Calculated properties

Zr6FeGa2 (space group P-62m); DFT-r2SCAN; electrons per atom (filled shells, Ga 4p): 2.5; band centre from the Fermi level (filled shells, Ga 4p): -1.98 eV
Ca3AuIn3Si2 (space group P-62m); DFT-r2SCAN; wavelength (dip in reflectance): 670 nm; reflectance (dip in reflectance): 53 %
C12H8N6O2S2 (space group No. 2); r²SCAN+rVV10 shifted to the HSE06 gap; theoretical onset above band gap: 0.02 eV; onset of direct absorption at 10 per μm: 2.56 eV; direct absorption at 589 nm: 0.064 per μm; efficiency of an ideal solar cell 0.5 μm thick by direct absorption: 21.1 %
C6H10EuN3O11P2 (space group C2/c); r²SCAN+rVV10; log moment slope with log volume: 0.05; hydrostatic bulk modulus: 30.4 GPa
C20H13ClO2S (space group No. 2); r²SCAN+rVV10; mean Bader charge (C): 0.02 e; mean Bader charge (H): 0.07 e; mean Bader charge (O): -1.24 e; mean Bader charge (S): 1.41 e; mean Bader charge (Cl): -0.26 e
C5H4Cl2Cu3N3 (space group No. 11); r²SCAN+rVV10; nearest neighbours (C–H): 1.08 Å; nearest neighbours (C–N): 1.18 Å; nearest neighbours (Cu–N): 1.82 Å; nearest neighbours (Cu–C): 1.91 Å; nearest neighbours (Cu–Cl): 2.27 Å
NaAlAsH (space group No. 186); r²SCAN+SOC; valence spin splitting: 0.00 meV; conduction spin splitting: 0.00 meV; conduction spin splitting coefficient α: 0.08 eV Å
K2AgGeCl5 (space group No. 36); r²SCAN+rVV10; electrons per atom (filled shells, K 3p): 6.0; band centre from the valence band top (filled shells, K 3p): -12.67 eV; electrons per atom (filled shells, Ag 4d): 9.9; band centre from the valence band top (filled shells, Ag 4d): -1.96 eV; electrons per atom (filled shells, Ge 4s): 1.9; band centre from the valence band top (filled shells, Ge 4s): -6.06 eV
CrNi9Cu2 (space group No. 123); DFT-r2SCAN; states at the Fermi level per eV per atom of its element (Cr 3d): 0.92; states at the Fermi level per eV per atom of its element (Ni 3d): 0.73; states at the Fermi level per eV per atom of its element (Cu 3d): 0.18
Ba3In2Ga2 (space group No. 12); DFT-r2SCAN; quadrupole coupling size (Ga): 14.9 MHz; highest NQR line (Ga): 7.73 MHz
Zr2Ru6B (space group No. 225); DFT-r2SCAN; field gradient Vzz (Zr): 0.00 ×10²¹ V/m²; field gradient Vzz (Ru): -7.24 ×10²¹ V/m²; field gradient's asymmetry (Ru): 0.00; quadrupole coupling size (Ru): 80.5 MHz; highest NQR line (Ru): 24.1 MHz; field gradient Vzz (B): 0.00 ×10²¹ V/m²
W4MoO12 (space group No. 1); r²SCAN+U; magnetic moment: 0.0 μB/atom
barium hexafluoroplumbate (space group No. 148); DFT-r2SCAN; bulk modulus: 42 GPa
C16H14N4O2 (space group No. 2); r²SCAN+rVV10; electrons per atom (filled shells, N 2p): 3.4; band centre from the valence band top (filled shells, N 2p): -4.71 eV
Pd5AuP2 (space group No. 71); DFT-r2SCAN; width of hyperbolic range: 0.00 eV; mean interband ε2 from 800 to 2500 nm: 41
CaMg6In4 (space group No. 187); DFT-r2SCAN; formation energy: -0.2 eV/atom
Ca3Si3O8(OH)2 (space group P-1); DFT-r2SCAN; elastic constant (C44): 38.3 GPa; elastic constant (C55): 53.7 GPa; elastic constant (C66): 29.2 GPa; elastic constant (C14): 1.2 GPa; elastic constant (C15): -4.5 GPa; elastic constant (C16): 14.6 GPa
RbK2NaCl4 (space group No. 63); r²SCAN+rVV10 shifted to the HSE06 gap; refractive index at 589 nm (along a): 1.55; refractive index at 589 nm (along b): 1.55; refractive index at 589 nm (along c): 1.54
Nb4InB2S (space group No. 187); DFT-r2SCAN; volume: 15 Å³/atom
Ba4YCo3O12 (space group No. 8); r²SCAN+U; electron mass (along b): 3.5 m_e; electron mass (along a): 20 m_e
KNbB2O6 (space group Pmn21); r²SCAN+SOC; r2SCAN gap with the coupling: 3.89 eV
Y4Co4In (space group No. 12); DFT-r2SCAN; elastic constant (C11): 91.6 GPa; elastic constant (C12): 65.8 GPa; elastic constant (C13): 54.3 GPa; elastic constant (C22): 128 GPa; elastic constant (C23): 61.2 GPa; elastic constant (C33): 105 GPa
C10H7F2MnO2 (space group No. 2); r²SCAN+rVV10; electrons per atom (filled shells, Mn 3d): 5.8; band centre from the valence band top (filled shells, Mn 3d): -1.63 eV; electrons per atom (filled shells, H 1s): 0.7; band centre from the valence band top (filled shells, H 1s): -6.61 eV; electrons per atom (filled shells, C 2p): 2.6; band centre from the valence band top (filled shells, C 2p): -5.20 eV
Ba3Zn8 (space group Immm); DFT-r2SCAN; width of hyperbolic range: 0.00 eV; mean interband ε2 from 800 to 2500 nm: 43
Bi8S3 (space group No. 166); r²SCAN+rVV10; volume: 31 Å³/atom
Sr2PdCu3As4 (space group No. 115); DFT-r2SCAN (remark: metallic, and in good metals electrons carry most of the heat); bulk over shear modulus: 2.46; longitudinal sound speed: 4.41 km/s; transverse sound speed: 2.27 km/s; mean sound speed: 2.54 km/s; Debye temperature: 283 K; minimum lattice thermal conductivity: 0.70 W/(m K)
Si(NH2)2F2 (space group C2/m); r²SCAN+rVV10; volume: 7 Å³/atom
Nb3V3Sn2 (space group Pmm2); DFT-r2SCAN; states at Fermi level with spin-orbit coupling: 0.95 per eV per atom
layered perovskite Ca3Ti2O7; DFT-r2SCAN; elastic constant (C11): 263 GPa; elastic constant (C12): 127 GPa; elastic constant (C13): 118 GPa; elastic constant (C22): 249 GPa; elastic constant (C23): 96.5 GPa; elastic constant (C33): 224 GPa
YRhSn (space group No. 62), 119Sn Mössbauer spectroscopy; DFT-r2SCAN; isomer shift against CaSnO3 or SnO2 (Sn): 1.64 mm/s; quadrupole splitting (Sn): -0.66 mm/s; field gradient Vzz (Sn): 7.82 ×10²¹ V/m²; field gradient's asymmetry (Sn): 0.27
Y2Ni3PtP4 (space group No. 115); DFT-r2SCAN; field gradient Vzz (Y): -1.39 ×10²¹ V/m²; field gradient's asymmetry (Y): 0.32
CsAgPSe3 (space group No. 14); r²SCAN+rVV10; electron density of states mass: 0.89 m_e; effective density of conduction states at 300 K: 2.1e+19 per cm³; distance to the next conduction band: 0.41 eV; hole mass: 1.3 m_e; hole density of states mass: 1.3 m_e; effective density of valence states at 300 K: 3.7e+19 per cm³